Simulation summary

At the r2SCAN+rVV10 level, LaAgSiS4 in I-4, no. 82 shows a volume of 22 A^3/atom.
At the r2SCAN level, YAu3F6 in P-31m shows a formation energy per atom of -2.1 eV atom⁻¹.